Calculated properties

When the reaction Al(CH3)3* + TiBr4* → Al(CH3)3Br* + TiBr3* on Al-terminated Al3Ti(110) is calculated with r2SCAN+rVV10//rev-vdW-DF2 (remark: this method puts whole depositions too far uphill; may include the slab's own magnetism; the program warned about an electronic state), the energy of reaction with all species adsorbed separately is 0.60 eV.

When Sc-substituted polar orthorhombic Hf0.5Zr0.5O2 with Sc on 6.25% of cation sites and 1.56% of the O sites vacant to compensate it ((111)-oriented film at +1% epitaxial strain, biaxial, one Hf15Zr15Sc2O63 special quasirandom structure, uniform switching through the Pbcm phase, oxygen ions passing through the cation planes) is calculated with DFT (r2SCAN) (remark: not checked against measurements), the polarisation switching barrier is 165.2 meV per formula unit, the energy difference between the reversed and initial states at fixed dopant positions is -0.5 meV per formula unit and the spontaneous polarization Ps (half the switched charge along c) is 69.2 μC/cm2.

We ran hybrid DFT (HSE06) on substitutional C on the N site in YAl3N4 (Cm) (ordered alloy, substitution at a 2a site surrounded by 2 aluminum and 2 yttrium atoms, on average 1.99 Å away) (remark: not checked against measurements) and found that its E_ZPL (hole capture, initial charge -1) is 2.12 eV, its relaxation energy for hole capture in charge state -1 is 0.57 eV, its avg. phonon energy (h⁺ capture at q = -1) is 70 meV, its HR factor S, lower limit (h⁺ capture, charge state -1) is 8.1, its classical energy barrier for hole capture by multiphonon emission at charge -1 is 1.06 eV and its emission peak energy for radiative hole capture in charge state -1 is 1.55 eV.

We ran transition-state theory on rev-vdW-DF2//r2SCAN+rVV10 on the reaction [C4H9S]* + W(CO)6 → [C4H9S]W(CO)5* + CO at a full inhibitor layer of butanethiol (bound by BuSH → C4H9S* + ½ H2; 5.6 per nm²), less one molecule per cell, on clean TiN (100) facet (in-plane cell area 1.78 nm², pressure of the gas 10 Pa) (remark: not checked against measurements; a higher saddle may lie on the way; an unconfirmed saddle; other bonds change too; the reference layer relaxed to a lower form; with estimated vibrations) and found that its base-10 logarithm of the reverse rate coefficient in s⁻¹ at 250 °C is 4.9.

We ran DFT (LDA) on wurtzite GaN co-doped with Ca (8.33% of cation sites) and Hf (8.33% of cation sites) ((0001) film, εxx = εyy = +2%, single SQS cell (Ga40Ca4Hf4N48), single ferroelectric domain) (remark: not checked against measurements) and found that its elastic stiffness constant C11 is 277 GPa, its elastic stiffness constant C12 is 114 GPa, its elastic stiffness constant C13 is 104 GPa, its elastic stiffness constant C33 is 266 GPa and its elastic stiffness constant C44 is 84 GPa.

We ran ωB97M-V/C-PCM//B3LYP-D4 on the aqueous cleavage of the Si-N bond of Si(NHSiH3)(OH)2-NHSiH3 (a cluster model of silicon nitride) by OH⁻ (3 further explicit waters, etchant at 1 mol/L, an alternative to the lowest path found, associative path) (remark: this method missed its lab check; ωB97M-V's Si-N barriers are far below those from measured etch rates) and found that its Δ‡G at 25 °C (greatest increase from the reactants or any preceding local minimum) is 69.0 kJ mol⁻¹.

We ran r2SCAN with semicore states on an In atom (bonded to 6 O at 2.07 to 2.65 Å) in low-density amorphous structure of InGaZnO4 at 5.24 grams per cubic centimetre (defect-free quenched configuration #6) (remark: such values missed their lab check, which had only other elements; a learned potential made the glass) and found that its C_Q(¹¹⁵In) is 320 MHz.

We ran rev-vdW-DF2 on the step from cyclo[C(C(CH)(CH2))CH(O)CHC(C)CHCH]* and O* (initial state) to cyclo[C(C(C)(CH2))CH(O)CHC(C)CHCH]* and OH* (final state) on the Ru(0001) facet and found that its transition-state C–H bond length for the bond being broken is 1.47 Å, its H–O distance in the transition state, forming bond is 1.24 Å, its TS imaginary mode frequency with a frozen slab (absolute value) is 1597 cm^-1, its transition-state net Bader charge of the adsorbate is -2.37 e and its ZPE correction to Ea,fwd is -0.13 eV.

We ran r2SCAN+rVV10 on r2SCAN geometries on Ru interstitial in a-Al3O3N (q = +3, EF = Eg/2 above the VBM, average of the lowest-energy sites of all cells) (remark: not checked against measurements; a learned potential made the glass) and found that its heat of solution relative to bulk Ru is 4.90 eV and its incorporation energy relative to an isolated Ru atom is -1.77 eV.

When P21/c monoclinic ZrO2 with cation-site Ta (3.12%) and anion-site N (1.56%) (stress-free, Zr31TaO63N SQS supercell, one configuration) is calculated with hybrid DFT (HSE06), the mean static k value at fixed strain is 19.6, the lowest principal static κ at fixed strain is 16.3, the middle eigenvalue of the static dielectric tensor at fixed strain is 20.5 and the largest eigenvalue of the static dielectric tensor at fixed strain is 21.8.

When substitutional K on the Bi site in orthorhombic strontium bismuth tantalum oxide (Cmc2_1) is calculated with hybrid DFT (HSE06) (remark: this charge state isn't settled), the nearest-neighbour K–O distance, charge state -2 is 2.65 Å and the Δr(K) from the lattice site, q = -2 is 0.57 Å.

We ran ωB97X-D3(BJ) on gaseous Ga(AsH3)⁺ (singlet, cation of: (arsine)gallium) and found that its distance between the gallium and arsenic atoms is 2.845 Å.

When Au in an interstitial position in β-trisilicon tetranitride (charge +1, atom: Si with 4 N at 1.71 to 1.78 Å, 2.7 Å from the defect) is calculated with HSE06 ΔSCF on r2SCAN geometries (remark: such values missed their lab check; the frozen core may make Si's shifts 10 to 20% too large), the Si 2p XPS chemical shift relative to the defect-free host is 0.70 eV.

We ran HSE06-D3(BJ)//r2SCAN+rVV10 on the reaction [C4H10O3P]H* + Hf(NMe2)4 → [C4H10O3P]Hf(NMe2)3* + HNMe2 (Hf(NMe2)4 = tetrakis(dimethylamido)hafnium) at a full inhibitor layer of butylphosphonic acid (bound by BuPO3H2 + OH* → PC4H10O3* + H2O; 3.4 per nm²), less one molecule per cell, on amorphous TiO2 film surface with an areal OH density of 4.1/nm² (in-plane cell area 1.46 nm²) (remark: not checked against measurements; one patch of a glass that a learned potential made; the reference layer relaxed to a lower form) and found that its ΔE_rxn (separated reactants → adsorbed products) is -2.31 eV and its energy of the separated products relative to the separated reactants is -1.84 eV.

We ran DFT (r2SCAN) on O_i diffusion in niobium trialuminide (I4/mmm) (O adjacent to 3 Al at the highest saddle for diffusion parallel to the (001) plane) and found that its QTAIM atomic charge q(O) is -1.76 e and its Bader atomic volume of oxygen is 11.4 Å³.

We ran r2SCAN-D4/SMD//B3LYP-D4 on the reaction SiH2(OH)-Si(SiH3)3 + OH⁻ (Si-Si cleavage, aqueous, Si cluster model) (with 3 extra explicit water molecules and 1 M etchant, via an associative route) (remark: this method missed its lab check) and found that its Δ‡G at 25 °C (greatest increase from the reactants or any preceding local minimum) is 57.1 kJ mol⁻¹ and its log10 k (Eyring, per bond, k in s⁻¹, 25 °C, 1 M etchant) is 2.8.

When a surface N atom (bonded to 3 H and Al; accepting an H bond from N, donating an H bond to F, donating 2 H bonds to N; level with the adsorbate-free surface's top heavy atom) beside reacted HF (split into F (on Al) and H (on N)) on AlN(0001) with 0.75 ML NH2 and 0.25 ML NH3 together capping every top Al atom (coverage = 1.00/nm2) is calculated with PBEsol ΔSCF on r2SCAN+rVV10 geometries (remark: its lab check passed, but had no case like this; the slab has an unscreened polarization field; the slab's own field lowers the top's lines by roughly 0.55 eV against the substrate's; other products may be lower), the N 1s core ionization energy (relative to the vacuum level of the surface with no adsorbate, calibrated using one experimental peak) is 403.96 eV and the nitrogen 1s core-electron binding energy shift (ΔCEBE) from the same level in the substrate is 3.11 eV.

When H_i at the (101) twin in C54 TiSi2 (1 solute atom per 0.80 nm², axes chosen with a < b < c) is calculated with DFT (r2SCAN) (remark: not checked against measurements), the energy of the solute at its most stable segregation site minus that at an interstitial site in bulk TiSi2 is 0.10 eV.

When the gas-phase reaction SnMe3(NC4H8) → SnMe3 + NC4H8 (NC4H8: pyrrolidino) is calculated with a collision-limit estimate on ωB97M-V//PBE0-D3(BJ) (remark: not checked against measurements), the log10 of an upper bound on the high-pressure rate constant in s⁻¹ at 200 °C is -9.4, the log10 of an upper bound on the high-pressure rate constant in s⁻¹ at 300 °C is -4.4 and the log10 of an upper bound on the high-pressure rate constant in s⁻¹ at 400 °C is -0.8.

When ScAuSi (P-6m2) (structure optimized with r2SCAN) is calculated with DFT (r2SCAN), the Fermi velocity averaged over the Fermi surface is 4.90 ×10⁵ m/s.

When pseudomorphic iron on zinc (0001) is calculated with r2SCAN+rVV10, the smaller principal misfit strain relative to its own bcc (110) plane (tensile positive) is -9.1 %, the upper principal value of the misfit strain tensor, reference own bcc (110) (tension positive) is 11.3 % and the εxx = εyy relative to fcc (111) at equal atomic volume (positive = tension) is 2.0 %.

When Sr-substituted polar orthorhombic Hf0.5Zr0.5O2 with Sr on 6.25% of cation sites and 3.12% of the O sites vacant to compensate it (zero external stress, one Hf15Zr15Sr2O62 SQS supercell, one domain, index 1 for the long axis and 3 for the polar axis, pointing along P relative to fluorite) is calculated with hybrid DFT (HSE06) (remark: not checked against measurements), the piezoelectric stress constant e33 is -1.22 C/m², the piezoelectric stress constant e31 is -1.48 C/m², the piezoelectric stress constant e32 is -1.76 C/m², the piezoelectric stress constant e15 is -0.45 C/m² and the piezoelectric stress constant e24 is 0.44 C/m².

When the gas-phase electron-impact dissociative ionization GeF + e⁻ → F⁺ + Ge + 2e⁻ is calculated with r2SCAN-D4//ωB97X-D3(BJ) (remark: not checked against measurements; an atom's spin-orbit lowering may be too small), the thermochemical threshold at 0 K is 22.85 eV.

We ran optB88-vdW//rev-vdW-DF2 on the bond-scission step SiHN(C(CH3)(NCH(CH3)2))(CH(CH3)2)(ad) → H(ad) + SiN(C(CH3)(NCH(CH3)2))(CH(CH3)2)(ad) on the Si-terminated (111) facet of NiSi2 (remark: not checked against measurements) and found that its energy of reaction with all species adsorbed separately is -0.07 eV.